- IrSi (Pnma), Na migration by the vacancy mechanism, on Si's site, paired with a vacancy of Si, axes b < a < c: DFT (r2SCAN) (remark: not checked against measurements; may not be converged with the cell's size; the host rearranges differently round the pair and the lone vacancy) solute-vacancy binding energy (positive if they attract) 1.10 eV
- trimolybdenum silicide (Pm-3n, #223), vacancy-mediated Zn diffusion, substitutional on the Mo site, paired with V_Mo: DFT (r2SCAN) (remark: not checked against measurements) solute-vacancy binding energy (positive if they attract) 0.62 eV